| Compound | System | Method | Remark | Core-electron binding energy shift ΔCEBE of Ga 2p from the Ga mean in the defect-free film [eV] |
|---|---|---|---|---|
| amorphous InGaZnO$_{4}$ | Ga atom (neighbours O at 1.91, 1.95, 2.06 and 2.06 Å; H at 1.57 Å; nearest metal Ga at 2.94 Å; 1.57 Å from the defect) at an O vacancy holding one H (charge +1; as H on metal; the missing O was bonded to 2 Ga and 1 Zn; nearest metals Ga at 1.9 Å, Zn at 2.4 Å, Ga at 2.9 Å, Ga at 3.0 Å and In at 3.5 Å) | LAK ΔSCF on r²SCAN geometries | not checked against measurements; a learned potential made the glass; without the cell's charged background, about 0.2 eV higher per unit of positive charge | -0.31 |